Simulation summary

1. interfacial Re in the Mo(110)/Ta-TaN(0001) coincidence interface (Ta-terminated TaN, WC structure type), lowest-energy site, one solute atom per 1.05 nm², 15:14 surface unit cell match, twist angle 0.4°, TaN strain 1.4% and -0.7%: r2SCAN (remark: an idealized interface, with no sites tried inside the TaN) nearest Mo neighbor distance of the Re solute 2.65 Å, nearest Ta neighbor distance of the Re solute 2.79 Å, atoms-in-molecules (AIM) charge of the Re solute atom -0.97 e, V<sub>Voronoi</sub> of the Re solute 16.0 Å^3
2. Re at the Mo Σ3 (111) symmetric tilt GB with [1-10] tilt axis (bcc), energetically preferred site, 0.69 nm² of boundary area per solute atom: r2SCAN nearest Mo neighbor distance of the Re solute 2.45 Å, atoms-in-molecules (AIM) charge of the Re solute atom -0.92 e, V<sub>Voronoi</sub> of the Re solute 15.2 Å^3
3. Re at the coincidence interface of Mo(110) with O-terminated α-quartz SiO2(0001), most stable site, one solute atom per 1.19 nm², matched at 17:6 surface cells, rotated by 4.7°, SiO2 strained by -0.9% and -4.3%: r2SCAN (remark: an idealized interface, with no sites tried inside the SiO2; the partner has distorted) nearest Mo neighbor distance of the Re solute 2.62 Å, atoms-in-molecules (AIM) charge of the Re solute atom -0.87 e, V<sub>Voronoi</sub> of the Re solute 15.8 Å^3